Simulation summary

## intermetallic ZrCoPt2(100) in I4/mmm, d_slab = 5.8 Å
r2SCAN meta-GGA results
WF: 4.4 eV

## intermetallic Mo2Zn(10-10) in P-3m1, d_slab = 15.3 Å
r2SCAN meta-GGA results
surface energy γ: 3.2 J/m²